[hybrid DFT (HSE06)] Sr2LuBiO6 (P2_1/c, monoclinic): computed smallest direct gap = 4.092 eV
[hybrid DFT (HSE06)] TaFeAs (Pnma, orthorhombic), neutral iron vacancy, supercell of 24 atoms: DOS near EF (about ±0.4 eV) = 0.341 states/eV per atom
[DFT (r2SCAN)] Mn2ZrGe2, (100)-oriented film, film thickness ~8 Å, plane indexed on the ordered lattice, Ni replacing the outermost Mn atoms: DOS near EF (about ±0.2 eV) = 0.647 states/eV per atom, spin polarisation in the vicinity of the Fermi level = -12.97 %, maximum spin magnetic moment on a single atom = 3.467 μB
[DFT (r2SCAN)] BaGaGeSb3 (P2_1/m, monoclinic): volume per atom = 32.1 Å3/atom
[hybrid DFT (HSE06)] Sr3Au2Al7 (C2/m, monoclinic), mercury replacing aluminum (7-fold site), 1 out of 21: DOS near EF (about ±0.4 eV) = 0.354 states/eV per atom
[DFT-LDA] Pt2Cu, (001)-oriented film, approximately 11 Å thick, with Ni on the outermost Pt sites: work function = 5.15 eV
[mBEEF] SrS3 (P-421m) (remark: doubtful: it includes the strain energy of another functional's geometry): formation energy = -1.12 eV atom⁻¹
[DFT-LDA] Zr2TiGeO8 (I-4, tetragonal), antimony replacing germanium, 1 out of 4 (remark: doubtful: it includes the strain energy of another functional's geometry): energy of substitution = 2.69 eV
[MS0] SrNiH6 (R-3m, rhombohedral), neutral strontium vacancy, supercell size: 32 atoms, reference: pure elements (remark: doubtful: it includes the strain energy of another functional's geometry): formation energy E_f = 9.46 eV
[DFT (r2SCAN)] Zr6PtPd (Pm-3, cubic): DOS near EF (about ±0.4 eV) = 1.058 states/eV per atom
[r²SCAN+D3(BJ)] CaZnIn5 (P4/mmm, tetragonal), gold replacing zinc, 1 out of 4: DOS near EF (about ±0.4 eV) = 0.392 states/eV per atom
[DFT-LDA] Ga3NPAs (Imm2), (100) surface, 7.4 Å film (remark: doubtful: it includes the strain energy of another functional's geometry): surface energy σ = 0.84 J m⁻²
[r²SCAN+D3(BJ)] HfPtSe2Te2 (Cm): formation energy = -0.80 eV atom⁻¹
[DFT (PBEsol)] MgTi2Rh3 (P4/mmm, tetragonal), neutral titanium on the rhodium site (next to 4 Mg, 6 Rh and 4 Ti), supercell size: 24 atoms, reference: pure elements: formation energy E_f = 2.28 eV
[hybrid DFT (HSE06)] Hf2TlC MAX phase: DOS near EF (about ±0.2 eV) = 0.209 states/eV per atom
[hybrid DFT (HSE06)] KRhTe2 (R3m, rhombohedral): computed smallest direct gap = 1.363 eV, hole conductivity effective mass (directional harmonic mean) = 0.540 m_0
[HISS] Ruddlesden-Popper Ba2ZrO4, tantalum replacing zirconium, 1 out of 5 (remark: doubtful): total spin moment per cell = 0.500 μB, maximum spin magnetic moment on a single atom = 0.214 μB
[mBEEF] SrRhAs (P6_3/mmc, hexagonal): DOS near EF (about ±0.4 eV) = 0.751 states/eV per atom
[DFT (PBEsol)] AgCu4 (C2/m, monoclinic), (001) surface, t_film = 12.4 Å (remark: doubtful): DOS near EF (about ±0.2 eV) = 0.339 states/eV per atom
[LAK] ordered In0.75Ga0.25Sb (Pm-3m, cubic) (remark: doubtful: it includes the strain energy of another functional's geometry): mixing enthalpy with respect to Fm-3m InSb and Fm-3m GaSb = 23.31 meV per atom
[DFT (r2SCAN)] Bi3O4Br (P4/mmm, tetragonal), neutral bromine vacancy, supercell size: 32 atoms, reference: pure elements: formation energy E_f = 3.11 eV
[DFT-LDA] Ni8ZnSi2 (Immm, orthorhombic), (001) surface, t_film = 5.3 Å (remark: doubtful: it includes the strain energy of another functional's geometry): surface energy σ = 2.75 J m⁻²
[PET-OMat-S (machine-learned potential)] Y3RhGe3 (P-1, triclinic), indium replacing germanium (next to 1 Ge, 3 Rh and 5 Y), 1 out of 12: energy of substitution = 1.03 eV
[hybrid DFT (HSE06)] Mg4NiCu2 (R-3m, rhombohedral) (remark: doubtful: it includes the strain energy of another functional's geometry): formation energy = -0.07 eV atom⁻¹
[DFT (PBEsol)] Hf5Fe4Pd (P4/mmm), (101) surface, 9.1 Å film: net magnetic moment μ = 0.13 μB per atom
[hybrid DFT (HSE06)] YAsS (Pnma, orthorhombic), nitrogen replacing sulfur, 1 out of 16: computed energy gap between occupied and unoccupied states = 0.000 eV
[DFT (r2SCAN)] ordered SrAl0.75In0.25 (Pm, monoclinic): formation energy = -0.29 eV atom⁻¹
[DFT (PBEsol)] BaAu2GaGe (P4/nmm, tetragonal), (100) surface, t_film = 4.6 Å: work function = 3.09 eV
[DFT (PBEsol)] Mg3InAlN4 (Cc, monoclinic), neutral nitrogen vacancy (next to 2 Al and 3 Mg), supercell size: 36 atoms, reference: pure elements: formation energy E_f = 4.28 eV
[DFT (PBEsol)] BaSi2 (P4_332, cubic), tellurium replacing silicon, 1 out of 16 (remark: doubtful: it includes the strain energy of another functional's geometry): energy of substitution = 0.05 eV
[HSEsol] AlGeP (P3m1, trigonal), (11-20) surface, t_film = 3.9 Å: computed smallest direct gap = 1.676 eV
[DFT (PBEsol)] Mg5In6Al (Immm), (001) surface, 13.6 Å film: work function = 3.95 eV